Formula & Symmetry & Case & Theory & Remark & Result \\
\hline
β-gallium oxide & - & Ti–Zn defect pair (Ti_Ga–Zn_Ga), in its lowest form at each charge & HSE06 hybrid DFT & the supercell may bias an open shell's anisotropy; not checked against measurements & lowest eigenvalue of the elastic dipole tensor in charge state -1, with the Fermi level at the VBM (positive for lattice expansion) 6.3 eV; P_2 (principal elastic dipole components ordered P_1 ≤ P_2 ≤ P_3, positive = expansive), q = -1, E_F = E_VBM 7.6 eV; highest principal component of the elastic dipole tensor, P_max (charge state -1, Fermi level at the valence band maximum, positive for expansion of the host) 8.3 eV \\
4H-SiC & P63mc & Ge on Si's site next to O on C's site, in its lowest form at each charge & DD-r2SCAN & not checked against measurements & lowest eigenvalue of the elastic dipole tensor in charge state +1, with the Fermi level at the VBM (positive for lattice expansion) -1.8 eV; P_2 (principal elastic dipole components ordered P_1 ≤ P_2 ≤ P_3, positive = expansive), q = +1, E_F = E_VBM 2.8 eV; highest principal component of the elastic dipole tensor, P_max (charge state +1, Fermi level at the valence band maximum, positive for expansion of the host) 14.9 eV \\
zircon-type hafnium silicate & - & Si–Si defect pair (Si_Hf–Si_Hf), in its lowest form at each charge & HSE06 hybrid DFT & the supercell may bias an open shell's anisotropy; not checked against measurements & lowest eigenvalue of the elastic dipole tensor in charge state +1, with the Fermi level at the VBM (positive for lattice expansion) 8.4 eV; P_2 (principal elastic dipole components ordered P_1 ≤ P_2 ≤ P_3, positive = expansive), q = +1, E_F = E_VBM 14.6 eV; highest principal component of the elastic dipole tensor, P_max (charge state +1, Fermi level at the valence band maximum, positive for expansion of the host) 25.9 eV \\
gallium nitride (GaN) & - & substitutional Ir on the Ga site, in its lowest form at each charge & HSE06 hybrid DFT & not checked against measurements & P_min (q = 0), lowest principal value of the elastic dipole tensor P_ij (P > 0 for expansion) 1.1 eV; median of the three elastic dipole tensor eigenvalues for the defect with charge 0 (positive when the crystal tends to expand) 7.1 eV; highest principal component of the elastic dipole tensor, P_max (charge state 0, positive for expansion of the host) 9.1 eV \\
zircon-type ZrSiO₄ & - & P–vacancy defect pair (P_Si–V_O), in its lowest form at each charge & HSE06 hybrid DFT & the spin is unsure; not checked against measurements & lowest eigenvalue of the elastic dipole tensor in charge state -1, with the Fermi level at the VBM (positive for lattice expansion) -3.1 eV; P_2 (principal elastic dipole components ordered P_1 ≤ P_2 ≤ P_3, positive = expansive), q = -1, E_F = E_VBM -1.2 eV; highest principal component of the elastic dipole tensor, P_max (charge state -1, Fermi level at the valence band maximum, positive for expansion of the host) 1.8 eV \\
monoclinic ZrO2 & P21/c & La on Zr's site next to N on O's site, in its lowest form at each charge & HSE06 hybrid DFT & the supercell may bias an open shell's anisotropy; not checked against measurements & lowest eigenvalue of the elastic dipole tensor in charge state +3, with the Fermi level at the VBM (positive for lattice expansion) 17.9 eV; P_2 (principal elastic dipole components ordered P_1 ≤ P_2 ≤ P_3, positive = expansive), q = +3, E_F = E_VBM 25.5 eV; highest principal component of the elastic dipole tensor, P_max (charge state +3, Fermi level at the valence band maximum, positive for expansion of the host) 32.7 eV \\
zinc-blende CdTe & F-43m & P on Te's site next to a vacancy of Te, in its lowest form at each charge & HSE06 hybrid DFT & not checked against measurements & lowest eigenvalue of the elastic dipole tensor in charge state +1, with the Fermi level at the VBM (positive for lattice expansion) 2.2 eV; P_2 (principal elastic dipole components ordered P_1 ≤ P_2 ≤ P_3, positive = expansive), q = +1, E_F = E_VBM 2.2 eV; highest principal component of the elastic dipole tensor, P_max (charge state +1, Fermi level at the valence band maximum, positive for expansion of the host) 3.0 eV \\
alpha-alumina & R3̄c & C–Ga defect pair (C_O–Ga_Al), in its lowest form at each charge & r2SCAN meta-GGA & not checked against measurements & lowest eigenvalue of the elastic dipole tensor in charge state -2, with the Fermi level at the VBM (positive for lattice expansion) 11.0 eV; P_2 (principal elastic dipole components ordered P_1 ≤ P_2 ≤ P_3, positive = expansive), q = -2, E_F = E_VBM 28.5 eV; highest principal component of the elastic dipole tensor, P_max (charge state -2, Fermi level at the valence band maximum, positive for expansion of the host) 31.7 eV \\
cubic yttrium oxide & - & Ge–Ge defect pair (Ge_Y–Ge_Y), in its lowest form at each charge & HSE06 hybrid DFT & not checked against measurements & lowest eigenvalue of the elastic dipole tensor in charge state -2, with the Fermi level at the VBM (positive for lattice expansion) 4.0 eV; P_2 (principal elastic dipole components ordered P_1 ≤ P_2 ≤ P_3, positive = expansive), q = -2, E_F = E_VBM 8.8 eV; highest principal component of the elastic dipole tensor, P_max (charge state -2, Fermi level at the valence band maximum, positive for expansion of the host) 15.1 eV \\
c-boron arsenide & - & Mn in an interstitial position, in the lowest form on its migration path & HSE06 hybrid DFT & not checked against measurements & P_min (q = 0), lowest principal value of the elastic dipole tensor P_ij (P > 0 for expansion) 8.5 eV; median of the three elastic dipole tensor eigenvalues for the defect with charge 0 (positive when the crystal tends to expand) 8.5 eV; highest principal component of the elastic dipole tensor, P_max (charge state 0, positive for expansion of the host) 12.7 eV \\
monoclinic HfO2 & P21/c & S on O's site next to W on Hf's site, in its lowest form at each charge & r2SCAN meta-GGA & not checked against measurements & lowest eigenvalue of the elastic dipole tensor in charge state +2, with the Fermi level at the VBM (positive for lattice expansion) -7.3 eV; P_2 (principal elastic dipole components ordered P_1 ≤ P_2 ≤ P_3, positive = expansive), q = +2, E_F = E_VBM 0.3 eV; highest principal component of the elastic dipole tensor, P_max (charge state +2, Fermi level at the valence band maximum, positive for expansion of the host) 15.6 eV \\
silicon (Si) & - & Pt–S defect pair (Pt_Si–S_Si), in its lowest form at each charge & HSE06 hybrid DFT & - & lowest eigenvalue of the elastic dipole tensor in charge state +1, with the Fermi level at the VBM (positive for lattice expansion) -11.0 eV; P_2 (principal elastic dipole components ordered P_1 ≤ P_2 ≤ P_3, positive = expansive), q = +1, E_F = E_VBM -3.3 eV; highest principal component of the elastic dipole tensor, P_max (charge state +1, Fermi level at the valence band maximum, positive for expansion of the host) 6.4 eV \\
rhombohedral perovskite lanthanum aluminate & - & Hf–vacancy defect pair (Hf_Al–V_La), in its lowest form at each charge & HSEsol & rough, as the host's stress is far from linear; the supercell may bias an open shell's anisotropy; not checked against measurements & lowest eigenvalue of the elastic dipole tensor in charge state -1, with the Fermi level at the VBM (positive for lattice expansion) 6.8 eV; P_2 (principal elastic dipole components ordered P_1 ≤ P_2 ≤ P_3, positive = expansive), q = -1, E_F = E_VBM 24.0 eV; highest principal component of the elastic dipole tensor, P_max (charge state -1, Fermi level at the valence band maximum, positive for expansion of the host) 25.3 eV \\
aluminum nitride (AlN) & - & Ca–Zr defect pair (Ca_Al–Zr_Al), in its lowest form at each charge & DD-r2SCAN & not checked against measurements & P_min (q = 0), lowest principal value of the elastic dipole tensor P_ij (P > 0 for expansion) 20.5 eV; median of the three elastic dipole tensor eigenvalues for the defect with charge 0 (positive when the crystal tends to expand) 32.8 eV; highest principal component of the elastic dipole tensor, P_max (charge state 0, positive for expansion of the host) 33.0 eV \\
germanium (Ge) & - & As–vacancy pair (As_Ge–V_Ge), in its lowest form at each charge & DD-r2SCAN & the spin is unsure & lowest eigenvalue of the elastic dipole tensor in charge state -1, with the Fermi level at the VBM (positive for lattice expansion) -10.5 eV; P_2 (principal elastic dipole components ordered P_1 ≤ P_2 ≤ P_3, positive = expansive), q = -1, E_F = E_VBM -10.5 eV; highest principal component of the elastic dipole tensor, P_max (charge state -1, Fermi level at the valence band maximum, positive for expansion of the host) -0.9 eV \\
hexagonal La2O3 & P-3m1 & Zr on La's site next to a vacancy of O, in its lowest form at each charge & HSE06 hybrid DFT & not checked against measurements & lowest eigenvalue of the elastic dipole tensor in charge state +3, with the Fermi level at the VBM (positive for lattice expansion) -6.5 eV; P_2 (principal elastic dipole components ordered P_1 ≤ P_2 ≤ P_3, positive = expansive), q = +3, E_F = E_VBM -6.3 eV; highest principal component of the elastic dipole tensor, P_max (charge state +3, Fermi level at the valence band maximum, positive for expansion of the host) 1.8 eV \\